Calculated properties

Calculations on a Zn atom (bonded to 4 O at 1.93 to 2.03 Å) (the higher in coupling of 2 such) in glassy InGaZnO4 (defect-free, melt-quenched sample 8) with LAK on r2SCAN geometries (remark: such values missed their lab check; a learned potential made the glass) yield a nuclear quadrupole coupling constant C_Q of ⁶⁷Zn of 17.0 MHz.